Ta_6/β-Si3N4(10-10) with surface NH2 and NH densities of 4.5 and 4.5 nm⁻², respectively (most stable cluster geometry obtained, surface reaction not included) was studied in rev-vdW-DF2 (remark: the same calculation in r2SCAN+rVV10 missed its lab check; may include a change of the surface itself; rests on an intact structure that is metastable against reacting with the surface), where its detachment energy of one atom to an isolated adatom equals 4.57 eV.